compound  space group  system  method  HSE06 lattice thermal conductivity κ<sub>lat</sub> in the c direction at 50 K from the phonon Boltzmann equation [W/mK]
ordered AgIn<sub>0.5</sub>Ga<sub>0.5</sub>S<sub>2</sub>  I-42m, #121  temperature: 50  hybrid DFT (HSE06)  17.63